Simulation summary

N_O + H near the a-Al2O3/bixbyite-In2O3(001) interface (in bixbyite In2O3, 2.5 Å from interface 1) was studied in DFT (r2SCAN) (remark: one site in one model; shallow levels aren't counted; the passivant doesn't stay bonded at the defect; includes a wider rearrangement of the stack; a more oxidized form may be more stable; its depth differs with its charge), where its ground-state defect charge q for εF at the valence-band maximum of In2O3 (bixbyite) equals 6 e.